Calculated properties

According to r2SCAN, Au8 Ba6 Pd8 Pt1 Ru1 (#3) has a density of states within about 0.4 eV of the Fermi energy of 0.392 states/eV per atom and an E_mix (ref. Ba3PtPd4Au4 and Ba3RuPd4Au4, both P2) of -6.337 meV/atom.